Calculated properties

uncharged 180° DW, SnS-type monolayer GeSe, at +2% strain along the armchair axis with the other axis held, started between two rows, two walls per 6 cells; PBEsol (remark: not checked against measurements; the wall may be at a saddle, and functionals differ widely); domain wall energy (negative if stripe domains are favored): 40.78 meV/Å; peak polar displacement between the walls normalised to that of the uniformly polarised layer: 0.56
electrically neutral 180° domain boundary in monolayer PbSnS2 (SnS type) whose upper half holds Sn and S and lower half Pb and S, started on a row with an upper metal, two walls per 6 cells; r2SCAN+rVV10 (remark: not checked against measurements; the wall may be at a saddle, and functionals differ widely); domain wall energy (negative if stripe domains are favored): 19.66 meV/Å; peak polar displacement between the walls normalised to that of the uniformly polarised layer: 0.83